## Tb₂(CN₂)NBr (space group Cmmm, No. 65)
r2SCAN with the gap of HSE06, with independent particles results
film's extinction coefficient k at 248 nm: 0.50
film's refractive index n at 248 nm: 3.05

## Sc2Mg2Co (space group I4/mmm)
r2SCAN+rVV10, with independent particles results
film's extinction coefficient k at 248 nm: 2.24
film's refractive index n at 248 nm: 1.05

## Cu2MgSnTe4 (space group I-42m)
r2SCAN with the gap of HSE06, with independent particles results
film's extinction coefficient k at 248 nm: 1.87
film's refractive index n at 248 nm: 2.50

## Hg₁₂Sb (space group Im-3, No. 204)
r2SCAN, with independent particles results
film's extinction coefficient k at 248 nm: 2.09
film's refractive index n at 248 nm: 0.71

## Na₂Cu₅Si₄O₁₄ (space group P-1, No. 2)
r2SCAN+U with the gap of HSE06, with independent particles results
film's extinction coefficient k at 248 nm: 0.29
film's refractive index n at 248 nm: 1.89

## Cu₃MgFe₂O₈ (space group R-3m, No. 166)
r2SCAN+U, with independent particles results
film's extinction coefficient k at 248 nm: 1.01
film's refractive index n at 248 nm: 1.66

## copper germanium telluride (space group Imm2, No. 44)
r2SCAN, with independent particles results
film's extinction coefficient k at 248 nm: 1.87
film's refractive index n at 248 nm: 2.08

## TiVO₃ (space group R3c, No. 161)
r2SCAN+U with the gap of HSE06, with independent particles results
film's extinction coefficient k at 248 nm: 0.40
film's refractive index n at 248 nm: 2.67

## Ti6TaRh5 (space group P4/mmm)
r2SCAN, with independent particles results
film's extinction coefficient k at 248 nm: 3.27
film's refractive index n at 248 nm: 1.79

## chromium orthovanadate-III
r2SCAN+U with the gap of HSE06, with independent particles results
film's extinction coefficient k at 248 nm: 0.50
film's refractive index n at 248 nm: 2.70

## BiScSe₂ (space group R-3m, No. 166)
r2SCAN+rVV10, with independent particles results
film's extinction coefficient k at 248 nm: 1.83
film's refractive index n at 248 nm: 1.81

## Mg₃FeAl₃Ge₂ (space group P-62m, No. 189)
r2SCAN, with independent particles results
film's extinction coefficient k at 248 nm: 3.20
film's refractive index n at 248 nm: 1.12